Relaxed structures from a DFT study of these cases, among others:
- the reaction HF(g) → HF(surface, split or whole) on hydroxylated monoclinic HfO2(-111), with 2.3 terminal OH and 2.3 bridging OH per nm², after adsorbing 0.8 HF per nm²
- the removal of one surface atom as H2O(g) on hydroxylated monoclinic HfO2(-111), with 2.3 terminal OH and 2.3 bridging OH per nm², after adsorbing 0.8 HF per nm²
- the reaction HF(g) → HF(surface, split or whole) on hydroxylated monoclinic HfO2(-111), with 2.3 terminal OH and 2.3 bridging OH per nm², after adsorbing 1.5 HF per nm²
- the removal of one surface atom as H2O(g) on hydroxylated monoclinic HfO2(-111), with 2.3 terminal OH and 2.3 bridging OH per nm², after adsorbing 1.5 HF per nm²
- the reaction HF(g) → HF(surface, split or whole) on hydroxylated monoclinic HfO2(-111), with 2.3 terminal OH and 2.3 bridging OH per nm², after adsorbing 3.1 HF per nm²
- the removal of one surface atom as HfF4(g) on hydroxylated monoclinic HfO2(-111), with 2.3 terminal OH and 2.3 bridging OH per nm², after adsorbing 3.1 HF per nm²
- the removal of one surface atom as H2O(g) on hydroxylated monoclinic HfO2(-111), with 2.3 terminal OH and 2.3 bridging OH per nm², after adsorbing 3.1 HF per nm²
- the reaction HF(g) → HF(surface, split or whole) on hydroxylated monoclinic HfO2(-111), with 2.3 terminal OH and 2.3 bridging OH per nm², after adsorbing 4.6 HF per nm²

They can include metastable forms and reference structures, such as a clean host or a free molecule. Learned potentials proposed many of the starting structures, and made any amorphous part.

The surface at one coverage (FH13Hf36O78), relaxed in r2SCAN+rVV10 with the first 45 atoms held:
128
Lattice="11.8704 0 0 -4.9449 11.0328 0 0 0 31" pbc="T T F"
H 5.751 0.775 2.004
H 0.148 4.439 2
H 6.411 8.122 2.001
O 6.536 0.742 2.556
O 0.933 4.409 2.553
O 7.196 8.091 2.554
H 7.313 2.317 2.789
H 1.708 5.995 2.787
H -3.897 9.674 2.787
O 7.827 3.063 3.194
O 2.221 6.74 3.193
O -3.384 10.418 3.194
O 10.59 0.437 3.717
O 4.985 4.115 3.717
O -0.62 7.793 3.717
O 4.18 0.523 3.891
O -1.425 4.201 3.891
O 4.84 7.878 3.891
O 1.743 1.992 4.309
Hf 9.5 2.307 4.263
O 8.008 5.67 4.308
Hf 3.895 5.984 4.263
O 2.403 9.348 4.307
Hf -1.71 9.662 4.263
Hf 6.26 0.164 4.485
O 8.253 0.694 4.528
Hf 3.756 2.563 4.468
Hf 0.655 3.841 4.484
O 2.648 4.372 4.528
Hf -1.849 6.241 4.467
Hf 6.92 7.519 4.484
O -2.957 8.05 4.527
Hf 4.416 9.918 4.467
Hf 0.508 0.409 4.787
Hf 6.774 4.087 4.787
Hf 1.168 7.764 4.787
O 5.817 2.115 5.188
O 0.213 5.793 5.187
O 6.478 9.47 5.187
O -0.555 2.245 5.378
O 5.71 5.923 5.378
O 0.105 9.6 5.378
O 8.502 3.201 5.729
O 2.897 6.879 5.728
O -2.708 10.556 5.728
O 3.704 2.766 6.436
O -1.898 6.443 6.439
O 4.359 10.137 6.428
O 6.612 0.156 6.79
O 1.017 3.844 6.818
O 7.278 7.499 6.787
O 0.201 0.308 6.949
O 6.467 3.98 6.943
O 0.867 7.643 6.943
Hf 5.487 1.983 7.315
Hf -0.122 5.653 7.289
Hf 6.159 9.342 7.287
Hf 5.991 5.953 7.549
Hf 0.39 9.636 7.542
O 4.223 0.403 7.605
Hf -0.268 2.297 7.616
O -1.385 4.096 7.596
O 4.881 7.771 7.561
O 9.633 1.689 7.712
O 4.007 5.357 7.698
Hf 2.925 7.198 7.724
O -1.58 9.022 7.679
Hf 8.521 3.504 7.761
Hf -2.704 10.844 7.75
Hf 8.36 0.124 7.977
Hf 2.792 3.75 8
Hf -2.85 7.477 7.984
O 1.777 1.785 8.347
O 8.024 5.481 8.349
O 2.423 9.16 8.324
O 7.248 1.962 8.502
O -3.984 9.306 8.488
O 1.628 5.633 8.556
O 5.186 10.331 8.837
O 4.532 2.942 8.877
O -1.036 6.634 8.884
O -0.235 2.622 9.638
O 5.949 6.253 9.576
O 0.376 9.893 9.576
O 3.222 7.248 9.861
O -2.412 10.843 9.903
O 8.845 3.563 9.963
O 2.446 3.656 10.111
O -3.182 7.374 10.055
O 3.033 11.002 10.07
Hf 1.45 1.656 10.491
Hf 7.732 5.381 10.48
Hf 2.142 9.062 10.482
Hf 1.983 5.645 10.608
Hf 7.618 1.965 10.746
O 5.611 1.395 10.822
O 6.475 3.817 10.788
Hf -1.102 6.93 10.842
O 6.25 8.725 10.767
Hf -3.632 9.268 10.818
Hf 5.14 10.564 10.796
Hf 4.469 3.189 10.927
O 0.235 0.063 10.99
O 0.946 7.467 10.996
Hf -0.612 10.831 11.034
O 0.086 5.124 11.104
Hf 4.98 7.165 11.053
O 9.64 1.487 11.263
Hf -1.297 3.516 11.279
O -1.541 8.927 11.44
O 3.847 5.338 11.511
O -2.356 5.452 11.515
O 3.238 1.588 11.553
O 3.905 9.019 11.578
O 0.515 2.624 12.095
O 6.626 6.336 12.119
O 1.077 10.053 12.114
H 7.152 7.067 12.537
H 1.584 10.733 12.585
O 7.962 8.652 12.737
O 7.343 1.864 12.782
H 0.452 2.284 12.991
H 6.022 2.695 13.11
O 5.147 3.215 13.082
F 10.02 3.342 13.146
H 8.142 2.053 13.293
H 5.384 4.128 13.293
H -3.121 8.609 13.286

The surface at one coverage (F2H14Hf36O78), relaxed in r2SCAN+rVV10 with the first 45 atoms held:
130
Lattice="11.8704 0 0 -4.9449 11.0328 0 0 0 31" pbc="T T F"
H 5.751 0.775 2.004
H 0.148 4.439 2
H 6.411 8.122 2.001
O 6.536 0.742 2.556
O 0.933 4.409 2.553
O 7.196 8.091 2.554
H 7.313 2.317 2.789
H 1.708 5.995 2.787
H -3.897 9.674 2.787
O 7.827 3.063 3.194
O 2.221 6.74 3.193
O -3.384 10.418 3.194
O 10.59 0.437 3.717
O 4.985 4.115 3.717
O -0.62 7.793 3.717
O 4.18 0.523 3.891
O -1.425 4.201 3.891
O 4.84 7.878 3.891
O 1.743 1.992 4.309
Hf 9.5 2.307 4.263
O 8.008 5.67 4.308
Hf 3.895 5.984 4.263
O 2.403 9.348 4.307
Hf -1.71 9.662 4.263
Hf 6.26 0.164 4.485
O 8.253 0.694 4.528
Hf 3.756 2.563 4.468
Hf 0.655 3.841 4.484
O 2.648 4.372 4.528
Hf -1.849 6.241 4.467
Hf 6.92 7.519 4.484
O -2.957 8.05 4.527
Hf 4.416 9.918 4.467
Hf 0.508 0.409 4.787
Hf 6.774 4.087 4.787
Hf 1.168 7.764 4.787
O 5.817 2.115 5.188
O 0.213 5.793 5.187
O 6.478 9.47 5.187
O -0.555 2.245 5.378
O 5.71 5.923 5.378
O 0.105 9.6 5.378
O 8.502 3.201 5.729
O 2.897 6.879 5.728
O -2.708 10.556 5.728
O 3.721 2.799 6.426
O -1.897 6.457 6.43
O 4.366 10.126 6.437
O 6.631 0.167 6.794
O 1.005 3.842 6.802
O 7.285 7.525 6.814
O 0.195 0.294 6.947
O 0.858 7.657 6.942
O 6.468 3.978 6.959
Hf 5.504 1.988 7.282
Hf -0.125 5.671 7.321
Hf 6.151 9.331 7.279
O 4.215 0.418 7.489
Hf 0.384 9.642 7.543
Hf -0.281 2.295 7.592
O -1.392 4.082 7.568
Hf 5.999 5.981 7.615
O 4.876 7.769 7.567
O 9.618 1.669 7.711
O 4.038 5.352 7.739
O -1.581 9.045 7.732
Hf -2.683 10.892 7.716
Hf 8.523 3.506 7.753
Hf 2.921 7.182 7.755
Hf 8.364 0.105 7.987
Hf 2.754 3.786 7.964
Hf -2.8 7.437 8
O 1.759 1.817 8.292
O 8.039 5.478 8.331
O 2.412 9.153 8.329
O 7.231 1.966 8.546
O 1.648 5.639 8.508
O -3.981 9.327 8.534
O 4.508 2.872 8.863
O -1.095 6.583 8.879
O 5.205 10.277 8.88
O -0.275 2.584 9.623
O 6.029 6.346 9.637
O 0.394 10.094 9.553
O -2.375 10.956 9.834
O 8.857 3.552 9.934
O 3.259 7.239 9.944
O 2.388 3.657 10.043
O -3.164 7.377 10.093
O 3.029 11.029 10.054
Hf 1.471 1.717 10.454
Hf 7.745 5.383 10.462
Hf 2.122 9.066 10.457
O 0.86 7.495 10.602
Hf -3.636 9.351 10.584
Hf 7.629 1.966 10.706
Hf 2.002 5.642 10.675
Hf 4.485 3.216 10.804
O 6.477 3.781 10.79
Hf 5.149 10.586 10.834
O 0.041 5.099 10.94
O 0.269 0.106 10.964
Hf -1.119 6.934 10.978
O 5.701 1.396 11.124
Hf -0.63 10.864 11.065
Hf -1.27 3.546 11.232
O 6.361 8.785 11.166
O 9.594 1.481 11.338
O 3.999 5.156 11.295
Hf 4.965 7.19 11.276
O 3.257 1.661 11.549
O -2.381 5.395 11.549
O -1.802 9.098 11.494
O 3.894 9.102 11.504
O 0.53 2.668 12.062
O 6.729 6.216 12.1
O 0.88 9.795 12.122
H 0.524 9.018 12.597
O 1.921 6.071 12.788
O 7.757 2.52 12.886
O -0.324 7.176 12.939
H 0.516 2.413 12.986
H 7.004 6.377 13.003
H 1.036 6.554 13.027
H 8.681 2.782 13.172
H 7.151 3.209 13.18
F 10.12 3.365 13.19
H 2.725 6.438 13.208
F 4.388 7.055 13.174
H -0.88 6.989 13.7

The surface at one coverage (F4H16Hf36O78), relaxed in r2SCAN+rVV10 with the first 45 atoms held:
134
Lattice="11.8704 0 0 -4.9449 11.0328 0 0 0 31" pbc="T T F"
H 5.751 0.775 2.004
H 0.148 4.439 2
H 6.411 8.122 2.001
O 6.536 0.742 2.556
O 0.933 4.409 2.553
O 7.196 8.091 2.554
H 7.313 2.317 2.789
H 1.708 5.995 2.787
H -3.897 9.674 2.787
O 7.827 3.063 3.194
O 2.221 6.74 3.193
O -3.384 10.418 3.194
O 10.59 0.437 3.717
O 4.985 4.115 3.717
O -0.62 7.793 3.717
O 4.18 0.523 3.891
O -1.425 4.201 3.891
O 4.84 7.878 3.891
O 1.743 1.992 4.309
Hf 9.5 2.307 4.263
O 8.008 5.67 4.308
Hf 3.895 5.984 4.263
O 2.403 9.348 4.307
Hf -1.71 9.662 4.263
Hf 6.26 0.164 4.485
O 8.253 0.694 4.528
Hf 3.756 2.563 4.468
Hf 0.655 3.841 4.484
O 2.648 4.372 4.528
Hf -1.849 6.241 4.467
Hf 6.92 7.519 4.484
O -2.957 8.05 4.527
Hf 4.416 9.918 4.467
Hf 0.508 0.409 4.787
Hf 6.774 4.087 4.787
Hf 1.168 7.764 4.787
O 5.817 2.115 5.188
O 0.213 5.793 5.187
O 6.478 9.47 5.187
O -0.555 2.245 5.378
O 5.71 5.923 5.378
O 0.105 9.6 5.378
O 8.502 3.201 5.729
O 2.897 6.879 5.728
O -2.708 10.556 5.728
O 3.705 2.78 6.433
O -1.894 6.447 6.428
O 4.373 10.159 6.434
O 6.627 0.166 6.825
O 1.017 3.844 6.809
O 7.282 7.514 6.785
O 6.467 3.968 6.945
O 0.201 0.309 6.954
O 0.867 7.658 6.951
Hf 5.478 1.988 7.317
Hf -0.102 5.656 7.283
Hf 6.143 9.347 7.305
Hf 5.992 5.961 7.523
O 4.867 7.764 7.502
O 4.217 0.408 7.563
Hf -0.271 2.299 7.602
O -1.391 4.096 7.573
Hf 0.391 9.66 7.601
O 9.635 1.674 7.745
Hf 8.528 3.494 7.744
O 4.024 5.362 7.717
Hf 2.911 7.198 7.729
O -1.582 9.037 7.697
Hf -2.687 10.866 7.742
Hf 8.396 0.081 8.021
Hf 2.793 3.777 8.002
Hf -2.843 7.475 7.951
O 1.762 1.811 8.331
O 8.04 5.464 8.311
O 2.428 9.169 8.337
O 7.242 1.953 8.547
O 1.621 5.641 8.547
O -3.965 9.322 8.506
O -1.055 6.644 8.844
O 4.503 2.905 8.881
O 5.171 10.206 8.896
O 6.029 6.393 9.518
O -0.279 2.655 9.631
O 0.399 9.956 9.637
O 3.204 7.237 9.848
O -2.342 10.909 9.906
O 8.863 3.541 9.956
O -3.224 7.36 10.019
O 8.062 0.008 10.138
O 2.418 3.702 10.099
Hf 1.462 1.695 10.433
Hf 7.733 5.402 10.422
Hf 2.12 9.062 10.48
O 6.46 3.829 10.608
O 0.228 0.111 10.693
Hf 7.512 1.984 10.667
Hf 1.996 5.661 10.68
Hf -3.573 9.327 10.664
Hf -1.119 6.945 10.789
O 5.635 1.43 10.981
Hf 4.456 3.263 10.952
O 0.03 5.116 10.951
Hf 4.988 7.161 11.02
O 0.93 7.454 11.01
O 6.369 8.708 10.993
Hf 5.191 10.459 10.969
Hf -1.294 3.629 11.195
O -1.612 8.866 11.3
Hf -0.653 10.887 11.26
O 3.968 5.364 11.385
O 9.579 1.527 11.481
O 3.203 1.709 11.511
O -2.379 5.472 11.491
O 3.904 8.918 11.558
O 0.466 2.639 12.138
O 6.546 6.163 12.1
O 1.171 10.029 12.087
H 9.679 1.488 12.445
H 6.2 5.407 12.598
O 7.47 2.462 12.842
H 1.311 4.004 12.753
O 1.843 4.842 12.806
O -3.653 9.697 12.837
H 0.232 2.072 12.882
F 5.088 3.436 12.91
F 5.738 10.703 12.929
H 1.152 9.726 12.998
H 6.589 2.856 13.083
F 9.962 3.403 13.11
H -4.481 10.138 13.131
H 8.218 2.953 13.238
H 2.707 4.621 13.179
H -2.838 10.081 13.235
F -1.228 10.702 13.162

The surface at one coverage (F6H18Hf36O78), relaxed in r2SCAN+rVV10 with the first 45 atoms held:
138
Lattice="11.8704 0 0 -4.9449 11.0328 0 0 0 31" pbc="T T F"
H 5.751 0.775 2.004
H 0.148 4.439 2
H 6.411 8.122 2.001
O 6.536 0.742 2.556
O 0.933 4.409 2.553
O 7.196 8.091 2.554
H 7.313 2.317 2.789
H 1.708 5.995 2.787
H -3.897 9.674 2.787
O 7.827 3.063 3.194
O 2.221 6.74 3.193
O -3.384 10.418 3.194
O 10.59 0.437 3.717
O 4.985 4.115 3.717
O -0.62 7.793 3.717
O 4.18 0.523 3.891
O -1.425 4.201 3.891
O 4.84 7.878 3.891
O 1.743 1.992 4.309
Hf 9.5 2.307 4.263
O 8.008 5.67 4.308
Hf 3.895 5.984 4.263
O 2.403 9.348 4.307
Hf -1.71 9.662 4.263
Hf 6.26 0.164 4.485
O 8.253 0.694 4.528
Hf 3.756 2.563 4.468
Hf 0.655 3.841 4.484
O 2.648 4.372 4.528
Hf -1.849 6.241 4.467
Hf 6.92 7.519 4.484
O -2.957 8.05 4.527
Hf 4.416 9.918 4.467
Hf 0.508 0.409 4.787
Hf 6.774 4.087 4.787
Hf 1.168 7.764 4.787
O 5.817 2.115 5.188
O 0.213 5.793 5.187
O 6.478 9.47 5.187
O -0.555 2.245 5.378
O 5.71 5.923 5.378
O 0.105 9.6 5.378
O 8.502 3.201 5.729
O 2.897 6.879 5.728
O -2.708 10.556 5.728
O 3.716 2.802 6.431
O -1.889 6.479 6.431
O 4.376 10.156 6.431
O 6.629 0.168 6.801
O 1.024 3.845 6.802
O 7.289 7.523 6.801
O 0.203 0.301 6.95
O 6.468 3.979 6.951
O 0.863 7.656 6.95
Hf 5.489 1.988 7.305
Hf -0.116 5.666 7.304
Hf 6.149 9.343 7.304
O 4.21 0.411 7.517
O -1.395 4.089 7.517
O 4.87 7.767 7.517
Hf -0.268 2.302 7.561
Hf 5.997 5.979 7.561
Hf 0.392 9.657 7.561
O 9.641 1.678 7.73
Hf 8.521 3.503 7.736
O 4.035 5.356 7.73
Hf 2.916 7.18 7.736
O -1.57 9.033 7.73
Hf -2.689 10.858 7.736
Hf 8.383 0.11 7.995
Hf 2.777 3.788 7.995
Hf -2.828 7.465 7.995
O 1.774 1.806 8.315
O 8.039 5.483 8.315
O 2.434 9.161 8.315
O 7.244 1.962 8.535
O 1.639 5.64 8.535
O -3.966 9.317 8.535
O 4.499 2.876 8.885
O -1.106 6.553 8.884
O 5.159 10.231 8.884
O -0.229 2.718 9.572
O 6.036 6.396 9.572
O 0.431 10.073 9.572
O 8.881 3.574 9.892
O 3.276 7.251 9.892
O -2.329 10.929 9.892
O 8.013 0.02 10.099
O 2.408 3.697 10.099
O -3.197 7.375 10.099
Hf 1.485 1.716 10.411
Hf 7.75 5.394 10.411
Hf 2.145 9.071 10.411
O 0.223 0.142 10.636
O 6.488 3.82 10.636
O 0.883 7.498 10.636
Hf 7.614 1.999 10.714
Hf 2.009 5.677 10.714
Hf -3.596 9.354 10.714
Hf 4.485 3.254 10.887
Hf -1.12 6.931 10.887
Hf 5.145 10.609 10.887
O 5.684 1.408 11.081
Hf -1.278 3.531 11.121
O 0.079 5.086 11.081
Hf 4.987 7.209 11.121
O 6.345 8.764 11.081
Hf -0.618 10.886 11.121
O 9.639 1.576 11.319
O 4.034 5.254 11.319
O -1.571 8.931 11.319
O 3.224 1.695 11.522
O -2.381 5.373 11.522
O 3.884 9.05 11.522
F 0.416 2.52 12.04
F 6.681 6.198 12.039
F 1.076 9.875 12.04
F 7.616 2.509 12.739
F 2.011 6.186 12.739
F -3.594 9.864 12.739
H 6.077 3.055 13.116
O 5.155 3.404 13.091
H 0.472 6.732 13.116
O -0.45 7.082 13.091
H 6.737 10.41 13.116
O 5.815 10.759 13.091
H 10.835 0.677 13.255
H 9.094 2.99 13.277
O 9.989 3.413 13.32
H 5.23 4.354 13.256
H 3.489 6.668 13.277
O 4.384 7.091 13.32
H -0.375 8.032 13.255
H -2.116 10.345 13.278
O -1.221 10.77 13.32
H 3.557 0.651 13.588
H 9.825 4.327 13.591
H 4.219 8.005 13.59

The surface at one coverage (F8H20Hf36O78), relaxed in r2SCAN+rVV10 with the first 45 atoms held:
142
Lattice="11.8704 0 0 -4.9449 11.0328 0 0 0 31" pbc="T T F"
H 5.751 0.775 2.004
H 0.148 4.439 2
H 6.411 8.122 2.001
O 6.536 0.742 2.556
O 0.933 4.409 2.553
O 7.196 8.091 2.554
H 7.313 2.317 2.789
H 1.708 5.995 2.787
H -3.897 9.674 2.787
O 7.827 3.063 3.194
O 2.221 6.74 3.193
O -3.384 10.418 3.194
O 10.59 0.437 3.717
O 4.985 4.115 3.717
O -0.62 7.793 3.717
O 4.18 0.523 3.891
O -1.425 4.201 3.891
O 4.84 7.878 3.891
O 1.743 1.992 4.309
Hf 9.5 2.307 4.263
O 8.008 5.67 4.308
Hf 3.895 5.984 4.263
O 2.403 9.348 4.307
Hf -1.71 9.662 4.263
Hf 6.26 0.164 4.485
O 8.253 0.694 4.528
Hf 3.756 2.563 4.468
Hf 0.655 3.841 4.484
O 2.648 4.372 4.528
Hf -1.849 6.241 4.467
Hf 6.92 7.519 4.484
O -2.957 8.05 4.527
Hf 4.416 9.918 4.467
Hf 0.508 0.409 4.787
Hf 6.774 4.087 4.787
Hf 1.168 7.764 4.787
O 5.817 2.115 5.188
O 0.213 5.793 5.187
O 6.478 9.47 5.187
O -0.555 2.245 5.378
O 5.71 5.923 5.378
O 0.105 9.6 5.378
O 8.502 3.201 5.729
O 2.897 6.879 5.728
O -2.708 10.556 5.728
O 3.708 2.799 6.432
O -1.889 6.474 6.43
O 4.374 10.15 6.43
O 6.628 0.165 6.804
O 1.019 3.841 6.804
O 7.291 7.512 6.803
O 0.201 0.3 6.948
O 6.472 3.978 6.956
O 0.869 7.662 6.952
Hf 5.474 1.992 7.305
Hf -0.112 5.67 7.305
Hf 6.159 9.329 7.293
O 4.208 0.41 7.526
O -1.394 4.092 7.539
O 4.877 7.761 7.526
Hf -0.27 2.3 7.56
Hf 5.998 5.974 7.586
Hf 0.391 9.656 7.561
O 9.635 1.674 7.724
Hf 8.525 3.499 7.736
O 4.034 5.354 7.723
Hf 2.924 7.177 7.742
O -1.572 9.036 7.718
Hf -2.694 10.853 7.732
Hf 8.386 0.103 7.992
Hf 2.777 3.791 8.001
Hf -2.824 7.465 7.995
O 1.764 1.802 8.32
O 8.059 5.472 8.324
O 2.441 9.165 8.326
O 7.232 1.959 8.527
O 1.642 5.642 8.525
O -3.968 9.316 8.528
O 4.49 2.883 8.888
O -1.09 6.587 8.875
O 5.167 10.221 8.863
O -0.261 2.688 9.579
O 6.034 6.35 9.592
O 0.428 10.055 9.577
O 8.875 3.523 9.929
O 3.273 7.237 9.903
O -2.348 10.907 9.883
O 8.066 0.043 10.127
O 2.391 3.694 10.106
O -3.187 7.376 10.099
Hf 1.468 1.706 10.405
Hf 7.745 5.382 10.416
Hf 2.141 9.064 10.414
O 0.216 0.132 10.687
Hf 7.511 2.002 10.675
O 6.461 3.809 10.664
Hf 2.035 5.687 10.721
O 0.898 7.506 10.691
Hf -3.587 9.346 10.726
Hf 4.45 3.255 10.916
Hf -1.123 6.951 10.885
Hf 5.188 10.474 10.862
O 5.65 1.394 11.006
O 0.065 5.113 10.96
O 6.338 8.738 10.994
Hf -1.23 3.641 11.11
Hf -0.645 10.872 11.119
F 9.719 1.536 11.238
Hf 4.98 7.167 11.216
O 4.027 5.242 11.316
O -1.564 8.939 11.323
O 3.196 1.667 11.499
O -2.364 5.376 11.5
O 3.878 9.024 11.51
F 0.431 2.587 12.025
F 6.77 6.21 12.022
F 1.104 9.919 12.044
F 7.735 2.383 12.665
F 1.883 5.932 12.742
F -3.609 9.838 12.729
O 4.995 3.148 13.087
H 0.416 6.595 13.126
O -0.473 7.023 13.074
O 5.688 10.77 13.057
H 5.945 3.038 13.244
O 10.125 3.199 13.237
F 4.758 7.209 13.224
H 6.602 10.446 13.184
H 9.169 2.952 13.269
H -0.339 7.95 13.308
H -2.122 10.362 13.299
O -1.217 10.763 13.316
H 10.606 2.4 13.5
H 3.613 0.639 13.629
H 4.625 3.902 13.674
H 5.075 10.261 13.679
H 3.057 5.152 13.98
H 4.17 8.554 14.073
H 3.12 9.666 14.08
H 4.385 5.814 14.174
O 3.902 5.009 14.439
O 3.969 9.428 14.468
